With DFT (r2SCAN), we obtain for a (1 0 1)-oriented As2LaNi2 surface [I4/mmm] (t_film = 11.4 Å) a work function of 4.58 eV.
Calculations on the (100) surface of Cu2NI [C2] (4.7 Å film) with RPBE yield a computed smallest direct gap of 0.335 eV.
Experiment gives C (graphite, P63/mmc) a vacancy formation energy of 7 eV (experimental estimate). With DFT (PBE), we obtain for a neutral C vacancy in rhombohedral graphite (C) [R-3m] (under -0.75% of biaxial strain in the (0001) plane, 32-atom cell, from the pure elements) (remark: doubtful: it includes the strain energy of another functional's geometry) a defect formation energy of 7.87 eV.
With PBE+D3(BJ), we obtain for a 2D form of BiS3Sb [C2/m] (2L) a cleavage energy of 0.34 J/m².
With DFT (PBE), we obtain for ZnSnO3 [C2/m] (remark: doubtful) a hole mass (harmonic mean over directions) of 3.148 m_e.
Calculations on the (11-20) surface of YAlN2 [R-3m] (9.6 Å film) with revTPSS (remark: doubtful: it includes the strain energy of another functional's geometry) yield a surface energy of 1.81 J/m².
With DFT (LDA), we obtain for Sc4Te2VZr2 [Amm2] a volume of 20.9 Å³ per atom.
With DFT (PBEsol), we obtain for Hf on the Ta site (Hf_Ta) in SiTa2 [I4/mcm] (doped with 6.25% hafnium) a lattice constant a of 6.158 Å, a lattice constant c of 5.060 Å, a mean distance from the doped site to its 15 nearest neighbours of 3.025 Å and a change in volume per atom of 0.778 %.
Calculations on a neutral Nb-on-W antisite (Nb_W) in CrN2Nb2W [P4mm] (supercell size: 24 atoms, reference: pure elements) with DFT (PBE) yield a defect formation energy of -0.18 eV.
Calculations on BaO6SrTiZr [Pmmm] with DFT (PBE) yield a mean electron mass of 0.64 electron masses.
With PET-MAD-S 1.6 (machine-learned potential), we obtain for the neutral Ru vacancy (V_Ru) in Bi2RuSr [C2/m] (supercell size: 32 atoms, reference: pure elements) a defect formation energy of -0.45 eV.
Calculations on a (11-20)-oriented CsF6Sb surface [R-3] (t_film = 7.6 Å) with DFT (LDA) yield a computed smallest direct gap of 5.386 eV.